First-principles data

Crystal & Space group & Case & Functional & Remark & Result & experiment \\
\hline
La8Ir8O23(CO) & P1 & spin polarisation off & r2SCAN meta-GGA & - & ΔHf -2.09 eV atom⁻¹ & - \\
weberite-type Na2Te2O7 & - & neutral O vacancy (V(O)), O-rich limit & r²SCAN+rVV10 & - & formation energy 1.44 eV & - \\
FeCo8 & I4/mmm & dilute Ir solute & r2SCAN meta-GGA & - & ΔH_sol(Ir) -0.33 eV; enthalpy of solution of Ir at saturation -0.33 eV; V(cell with one Ir solute) − V(pristine cell) 4.3 Å3 & - \\
Ge3As2Te6 & R-3m & (0001)-oriented surface & r²SCAN+rVV10 & - & ionization potential (IP) 4.80 eV & - \\
Ho2PSe & Pmmn & (010) surface & r2SCAN meta-GGA & - & NH3 adsorption energy ΔE_ads in the molecular state from r2SCAN -1.00 eV & - \\
TiZn2Ge & P4/mmm & - & r2SCAN meta-GGA & - & volume per atom 14.7 A^3/atom & - \\
Nb3Ge2 & P4/mbm & (211)-oriented surface, slab: large & r2SCAN meta-GGA & - & r2SCAN-calculated hydrogen adsorption energy ΔE_H -1.128 eV & - \\
MgV2O5 & Cmcm & - & HSE06 hybrid DFT & - & calculated band gap 3.84 eV & - \\
MgZr3N4 & I4/mmm & anion: N & r2SCAN meta-GGA & - & ΔE_rxn for hydrolytic decomposition yielding NH3 -1.51 eV per H₂O & - \\
Ca3Si4 & Immm & - & r2SCAN meta-GGA & - & D_calc 2.47 g/cm³; energy relative to competing phases 26 meV/atom; E_coh per atom 4.07 eV atom⁻¹; electronic density of states at the Fermi level N(EF) 0.47 per eV per atom & - \\
Ag4ZnGa & Pnma & - & r2SCAN meta-GGA & - & volume per atom 16.4 A^3/atom & - \\
wurtzite ZnTe & P63mc & - & r2SCAN meta-GGA & - & ε∞ (r2SCAN) 7.67 & ZnTe (zincblende, F-43m): electronic permittivity = 7.3 \\
Na(O2)2 & P2/m & - & HSE06 hybrid DFT & - & net magnetic moment μ 0.00 μB/atom & - \\
MnIn8Ga7Al16O48 & C2 & - & r2SCAN meta-GGA & - & D_calc 4.78 g/cm³; energy relative to competing phases 113 meV/atom; E_coh per atom 5.48 eV atom⁻¹ & - \\
wurtzite-kesterite Cu2ZnSiSe4 & - & - & HSE06 hybrid DFT & - & calculated lowest direct bandgap 2.05 eV; calculated band-gap energy (incl. SOC) 1.98 eV; D_calc 5.16 g/cm³; energy relative to competing phases -18 meV/atom & band gap = 2.22 eV (wurtz-kesterite, direct); Cu2ZnSiSe4 (orthorhombic, Pmn21): density = 5.22 g/cm³ (experimental density) \\
LiCaGaN2 & P21/c & - & r2SCAN meta-GGA & - & ΔHf -0.87 eV atom⁻¹ & - \\
RuRh36Sn23 & R3 & spin polarisation off & r2SCAN meta-GGA & - & volume per atom 17.7 A^3/atom & - \\
Ag2ZnGeSe4 & I-4 & - & HSE06+D3 & - & ΔHf -0.39 eV atom⁻¹ & - \\
GeSi2H & P-3m1 & - & HSE06 hybrid DFT & - & calculated lowest direct bandgap 1.37 eV; D_calc 2.64 g/cm³; energy relative to competing phases 38 meV/atom & - \\
Hf5ZrN5 & C2/m & (010)-oriented surface & r2SCAN meta-GGA & - & H2O adsorption energy ΔE_ads in the molecular state from r2SCAN -0.83 eV & - \\
Pd4Zn & R-3m & - & r2SCAN meta-GGA & the magnetic order is undecided & net magnetic moment μ 0.00 μB/atom & - \\
MoP2O7 & C2 & - & r²SCAN+U & - & net magnetic moment μ 0.00 μB/atom & - \\
GdYPt & Pnma & - & r²SCAN+rVV10 & - & volume per atom 25.0 A^3/atom & - \\
KLiSmTaO5 & P4/nmm & - & r2SCAN meta-GGA & - & volume per atom 13.6 A^3/atom & - \\
Ca2Fe2O5 & Ima2 & - & HSE06 hybrid DFT & - & maximum local moment m_max 3.92 μ_B; saturation magnetic polarisation Js 0.00 T; energy of the lowest non-ferromagnetic order relative to the ferromagnetic state -223 meV per magnetic atom & Ca2Fe2O5 (Pnma): ordered moment = 4.5 μB (for Fe, 4.2 K) \\
BaRu3O9 & P21/m & (021)-oriented surface & r2SCAN meta-GGA & - & specific surface energy 0.67 J/m2 & - \\
Ba3Rh4Zn4 & I-43m & - & r2SCAN meta-GGA & - & calculated band gap 0.00 eV & - \\
Sc4In2O9 & P-3c1 & (01-12) surface & r2SCAN meta-GGA & - & semilocal electron affinity χ = E_vac − EC 1.63 eV; ionisation potential from a semi-local functional 6.11 eV & - \\
Li3BaGe2 & C2/m & (100)-oriented surface & r2SCAN meta-GGA & - & specific surface energy 0.38 J/m2 & - \\
Al15Ge16SbO48 & P312 & - & HSE06 hybrid DFT & - & calculated band gap 2.63 eV & - \\
BaNiGe & Pnma & P in an interstitial position (P(i)) & r2SCAN meta-GGA & - & volume occupied by a single inserted P atom 20.1 Å3; change in the cell's net magnetic moment due to a single phosphorus interstitial 0.00 μ_B & - \\
NbMo2O8 & P-3m1 & - & r2SCAN meta-GGA & - & ΔHf -2.29 eV atom⁻¹ & - \\